1. bare Mo(110), C atom (in C2H6N; bonded to 3 H and N; one of 2 alike) of the adsorbed product of the step Hf(NMe2)4 → Hf(NMe2)3* + NMe2*, coverage 0.89 per nm²: r2SCAN ΔSCF on r2SCAN+rVV10 geometries (remark: its lab check passed, but had no case like this; the product may have lower forms) core-level C 1s binding energy (from the Fermi level, calibrated to one measured line) 285.45 eV